Computed values

LaYBiSc3O9 (space group Cm) was studied in PBEsol, where its energy of mixing from LaY2Sc3O9 and LaBi2Sc3O9 in the Cm structure equals -2.311 meV/atom.